Computed values

Within optB88-vdW, a (101)-oriented slab of Mg2PdSn2 (ca. 9 Å thick, in the ordered crystal's own setting, outermost Mg sites occupied by Zn) is found to have a work function φ of 4.23 eV. a (100)-oriented RhPd8 surface (No. 139) (8.2 Å thick layer) was studied in DFT-PBEsol, where its density of states within about 0.2 eV of the Fermi energy equals 2.396 states/eV per atom. A neutral missing Nb atom (v(Nb)) (site 4 of 5) in Nb5WC2N4 (No. 156) (48-atom supercell, elemental reference states) was studied in PET-OMat-S (machine-learned potential), where its formation energy E_f equals 4.72 eV. Within DFT-PBEsol, Y substituting for Ca in CaBiO2I (I4mm) (1 in 5) is found to have a substitutional energy of -0.37 eV.